- Rh5Co (P-3m1), (10-10) surface, 6.9 Å film: DFT (r2SCAN) (remark: doubtful) surface formation energy 2.44 J/m²
- InSrP (100) surface (No. 62), 7.4 Å film: SCAN+rVV10 (remark: doubtful: it includes the strain energy of another functional's geometry) surface formation energy 0.90 J/m²
- InCu3Au4Sn4 (C2/m), (100) surface, 19.9 Å film: GAM (remark: doubtful: it includes the strain energy of another functional's geometry) surface formation energy 0.39 J/m²
- Ta$_{2}$N (10$\bar{1}$1) surface (No. 162), 13.4 Å film: PET-MAD-S 1.6 (machine-learned potential) surface formation energy 3.14 J/m²